r²SCAN+rVV10 gives an isolated W adatom on a pseudomorphic Nb monolayer on Mo(110) (remark: the added element's arrangement is assumed) a distance to the nearest Nb atom (at its lowest site) of 2.48 Å, a height above the clean surface's outermost atom (at its lowest site) of 1.84 Å, a Bader charge (at its lowest site) of -0.60 e and a magnitude of its Hirshfeld spin moment (at its lowest site) of 0.00 μB.